| Crystal | Symmetry | Method | Volume [Å³/atom] |
|---|---|---|---|
| In₂AgRbBr₈ | P1̄ | PBEsol+D3(BJ) | 28.9 |